Simulation summary

Bi segregated at the Σ5 (210)[001] symmetric tilt grain boundary in bcc Mo, 0.89 nm² per solute atom
functional: r2SCAN
remark: this method missed its lab check
energy change on moving the solute from a substitutional site in bulk Mo to the most stable segregation site: -1.48 eV